DFT results

Within MACE-MPA-0 (machine-learned potential), Hf4Ta4Te3Se (I4mm, tetragonal) (remark: doubtful: it includes the strain energy of another functional's geometry) is found to have an enthalpy of mixing ΔH_mix from the P4/nmm end members HfTaSe and HfTaTe of 4.318 meV atom⁻¹.